DFT results

MnFe2SiGe [Pmma, orthorhombic] by PET-OMat-S (machine-learned potential) → volume 12.7 Å³/atom